compound & symmetry & case & method & remark & result \\
\hline
tetragonal MgAg2TiS4 & I-4 & point defect As_S, site fraction 1/16 & SevenNet-0 (machine-learned potential) & - & ΔE_sub 1.65 eV \\
orthorhombic WMoIrAg & Pmm2 & - & GGA-PBEsol & without LO-TO splitting & highest phonon wavenumber at q = 0 (without LO–TO splitting) 228 cm⁻¹ \\
cubic VRh3 & Pm-3m & point defect Sb_V, site fraction 1/8 & MN12-SX & - & DOS near E_F (about ±0.4 eV) 0.351 states/eV per atom \\
cubic YMnCo4 & F-43m & point defect v_Y^{0}, 24 atoms per supercell & GGA-PBEsol & doubtful & net spin magnetic moment per cell 38.88 Bohr magnetons \\
MgLa2IrO6 & - & (010) film, about 8 Å thick & optB88-vdW & - & DOS near E_F (about ±0.2 eV) 0.386 states/eV per atom; spin polarization P close to the Fermi level -65.19 %; maximum local spin moment 0.551 Bohr magnetons \\
tetragonal YBiV2O8(100) slab & I-4m2 & slab thickness = 7.2 Å & GGA-PBEsol & - & surface energy σ 0.43 J m-2 \\
Lu2Ge2O7 & C2/m & (110) surface, 10.7 Å film & r²SCAN & - & surface energy σ 1.06 J m-2 \\
monoclinic MnAl10Au2 & C2/m & distant dopant pair & LDA & doubtful: it includes the strain energy of another functional's geometry & E(pair) − E(isolated defects) 0.217 eV \\